one magnesium atom incorporated on the aluminum sublattice of NiAl at 2.1 Å below the Al/Ni-terminated (110) face; RPBE on rescaled rev-vdW-DF2 geometries (remark: the same calculation in rev-vdW-DF2 missed its lab check on pure metals); E_sub (Mg replacing Al, solid Mg and Al as references) 0.99 eV; segregation energy E_seg with respect to the same type of site at a depth of 4.2 Å (negative if this site is favoured) 0.11 eV
Ru in place of one Si atom 2.1 Å below the Ru/Si-terminated CsCl-type RuSi(110) surface; RPBE on rescaled rev-vdW-DF2 geometries (remark: the same calculation in rev-vdW-DF2 missed its lab check on pure metals); E_sub (Ru replacing Si, solid Ru and Si as references) 2.51 eV; segregation energy E_seg with respect to the same type of site at a depth of 4.2 Å (negative if this site is favoured) -0.34 eV
one B-for-Si substitution 0.4 Å deep in ZrSi₂(021) with Si termination, axes c < a < b, B relaxes off the site; BEEF-vdW on rescaled rev-vdW-DF2 geometries (remark: the same calculation in rev-vdW-DF2 missed its lab check on pure metals); substitution energy of B for Si (B referenced to gas-phase BH₃ minus 3/2 H₂, Si to solid Si) 0.34 eV; segregation energy E_seg with respect to the same type of site at a depth of 5.3 Å (negative if this site is favoured) -0.62 eV
Br_Ru defect 2.3 Å below the Ru(101̄1) surface; r2SCAN+rVV10 on rescaled rev-vdW-DF2 geometries (remark: the same calculation in rev-vdW-DF2 missed its lab check on pure metals; metastable, as the impurity lies over 1 eV lower away from the site); E_sub (Br from HBr(g) − ½H₂(g), Ru to Ru(s)) 4.75 eV; segregation energy E_seg with respect to the same type of site at a depth of 4.4 Å (negative if this site is favoured) 0.21 eV
one copper atom incorporated on the aluminum sublattice of CoAl at 2.1 Å below the Al/Co-terminated (110) face; RPBE on rescaled rev-vdW-DF2 geometries (remark: the same calculation in rev-vdW-DF2 missed its lab check on pure metals); E_sub (Cu replacing Al, solid Cu and Al as references) 1.82 eV; segregation energy E_seg with respect to the same type of site at a depth of 4.1 Å (negative if this site is favoured) 0.07 eV
one gallium atom incorporated on the nickel sublattice of NiSi₂ at 0.7 Å below the silicon-terminated (111) face, Ga does not stay on-site when relaxed; rev-vdW-DF2 (remark: this method missed its lab check on pure metals); substitution energy of Ga for Ni (Ga referenced to gas-phase GaH₃ minus 3/2 H₂, Ni to ferromagnetic bulk Ni) 0.28 eV; segregation energy E_seg with respect to the same type of site at a depth of 3.8 Å (negative if this site is favoured) -1.47 eV
one titanium atom incorporated on the platinum sublattice of PtSi at 1.0 Å below the silicon-terminated (011) face, axis convention b < a < c; RPBE on rescaled rev-vdW-DF2 geometries (remark: the same calculation in rev-vdW-DF2 missed its lab check on pure metals); E_sub (Ti replacing Pt, solid Ti and Pt as references) 0.70 eV; segregation energy E_seg with respect to the same type of site at a depth of 4.0 Å (negative if this site is favoured) 0.34 eV
one Ni-for-Al substitution 1.1 Å deep in Al₃Ta(110) with Al termination; r2SCAN+rVV10 on rescaled rev-vdW-DF2 geometries (remark: the same calculation in rev-vdW-DF2 missed its lab check on pure metals); energy change on replacing one Al with Ni (solid Al and ferromagnetic solid Ni reservoirs) 0.69 eV; segregation energy E_seg with respect to the same type of site at a depth of 4.0 Å (negative if this site is favoured) -0.15 eV
Mo_Si in RhSi(011) (MnP type, Si termination, depth 4.2 Å), axis convention b < a < c; RPBE on rescaled rev-vdW-DF2 geometries (remark: the same calculation in rev-vdW-DF2 missed its lab check on pure metals; a whole plane shifted sideways, so it may depend on the slab's size); E_sub (Mo replacing Si, solid Mo and Si as references) 3.25 eV
one tantalum atom incorporated on the scandium sublattice of Al₃Sc at 0.2 Å below the Al/Sc-terminated (111) face; BEEF-vdW on rescaled rev-vdW-DF2 geometries (remark: the same calculation in rev-vdW-DF2 missed its lab check on pure metals); E_sub (Ta replacing Sc, solid Ta and Sc as references) 0.55 eV; segregation energy E_seg with respect to the same type of site at a depth of 4.9 Å (negative if this site is favoured) -0.31 eV
Sn_Rh defect 1.8 Å below the Rh(100) surface; r2SCAN+rVV10 on rescaled rev-vdW-DF2 geometries (remark: the same calculation in rev-vdW-DF2 missed its lab check on pure metals); formation energy of substitutional Sn on the Rh site (relative to bulk solid α-Sn and Rh) -0.73 eV; segregation energy E_seg with respect to the same type of site at a depth of 3.7 Å (negative if this site is favoured) -0.14 eV
one copper atom incorporated on the ruthenium sublattice of RuAl at 2.1 Å below the Al/Ru-terminated (110) face; r2SCAN+rVV10 on rescaled rev-vdW-DF2 geometries (remark: the same calculation in rev-vdW-DF2 missed its lab check on pure metals; the slab may have a lower magnetic state); E_sub (Cu replacing Ru, solid Cu and Ru as references) 0.21 eV; segregation energy E_seg with respect to the same type of site at a depth of 4.2 Å (negative if this site is favoured) -0.09 eV
Br_Ir defect 4.4 Å below the Ir(111) surface; BEEF-vdW on rescaled rev-vdW-DF2 geometries (remark: the same calculation in rev-vdW-DF2 missed its lab check on pure metals); E_sub (Br from HBr(g) − ½H₂(g), Ir to Ir(s)) 4.92 eV
Al in place of one Ti atom 4.2 Å below the Si-terminated C49-TiSi2(021) surface, axes a < c < b; RPBE on rescaled rev-vdW-DF2 geometries (remark: the same calculation in rev-vdW-DF2 missed its lab check on pure metals; the real surface would probably be partly covered by its own adatoms); E_sub (Al replacing Ti, solid Al and Ti as references) 3.36 eV
one magnesium atom incorporated on the aluminum sublattice of RhAl at 4.3 Å below the Al/Rh-terminated (110) face; r2SCAN+rVV10 on rescaled rev-vdW-DF2 geometries (remark: the same calculation in rev-vdW-DF2 missed its lab check on pure metals); E_sub (Mg replacing Al, solid Mg and Al as references) 0.86 eV
Mo_W defect 1.5 Å below the W(100) surface; BEEF-vdW on rescaled rev-vdW-DF2 geometries (remark: the same calculation in rev-vdW-DF2 missed its lab check on pure metals); E_sub (Mo replacing W, solid Mo and W as references) -0.05 eV; segregation energy E_seg with respect to the same type of site at a depth of 4.6 Å (negative if this site is favoured) 0.00 eV
one copper atom incorporated on the silicon sublattice of NiSi at 4.9 Å below the Ni/Si-terminated (111) face, axis convention b < a < c; BEEF-vdW on rescaled rev-vdW-DF2 geometries (remark: the same calculation in rev-vdW-DF2 missed its lab check on pure metals); E_sub (Cu replacing Si, solid Cu and Si as references) 1.10 eV
F in place of one Co atom in the top plane of the ferromagnetic Co(0001) surface, F does not stay on-site when relaxed; RPBE on rescaled rev-vdW-DF2 geometries (remark: the same calculation in rev-vdW-DF2 missed its lab check on pure metals); ΔE_sub for μ(F) = E(HF gas) − ½ E(H₂ gas) and μ(Co) = E(FM solid Co) 0.59 eV; segregation energy E_seg with respect to the same type of site at a depth of 4.0 Å (negative if this site is favoured) -2.83 eV
one rhodium atom incorporated on the cobalt sublattice of CoSi₂ at 0.7 Å below the silicon-terminated (111) face; rev-vdW-DF2 (remark: this method missed its lab check on pure metals; the thin clean slab is slightly more stable with its upper planes slid); E_sub (Rh from Rh(s), Co to FM Co(s)) -0.31 eV; segregation energy E_seg with respect to the same type of site at a depth of 3.8 Å (negative if this site is favoured) -0.37 eV
Cl_Cu defect 2.1 Å below the Cu(111) surface; BEEF-vdW on rescaled rev-vdW-DF2 geometries (remark: the same calculation in rev-vdW-DF2 missed its lab check on pure metals); E_sub (Cl from HCl(g) − ½H₂(g), Cu to Cu(s)) 2.07 eV; segregation energy E_seg with respect to the same type of site at a depth of 4.1 Å (negative if this site is favoured) -0.16 eV
Ag_Nb in the outermost atomic layer of Nb(110); r2SCAN+rVV10 on rescaled rev-vdW-DF2 geometries (remark: the same calculation in rev-vdW-DF2 missed its lab check on pure metals); E_sub (Ag replacing Nb, solid Ag and Nb as references) -0.05 eV; segregation energy E_seg with respect to the same type of site at a depth of 4.6 Å (negative if this site is favoured) -0.55 eV
S in place of one Ir atom 2.3 Å below the Al/Ir-terminated IrAl(110) surface, S relaxes off the site; rev-vdW-DF2 (remark: this method missed its lab check on pure metals; metastable, as the impurity lies over 1 eV lower away from the site); substitution energy of S for Ir (S referenced to gas-phase H₂S minus H₂, Ir to solid Ir) 2.47 eV; segregation energy E_seg with respect to the same type of site at a depth of 4.4 Å (negative if this site is favoured) -1.05 eV
B in place of one Si atom 1.9 Å below the Si-terminated NbSi2(10-12) surface; r2SCAN+rVV10 on rescaled rev-vdW-DF2 geometries (remark: the same calculation in rev-vdW-DF2 missed its lab check on pure metals); substitution energy of B for Si (B referenced to gas-phase BH₃ minus 3/2 H₂, Si to solid Si) 0.45 eV; segregation energy E_seg with respect to the same type of site at a depth of 4.1 Å (negative if this site is favoured) -0.29 eV
Al-for-Ir substitution in amorphous Ir₄₅Ta₅₅, averaged over sites; r2SCAN (remark: not checked against measurements; a learned potential made the glass; only 2 sites gave a value); substitutional formation energy referenced to bulk Al and bulk Ir 0.09 eV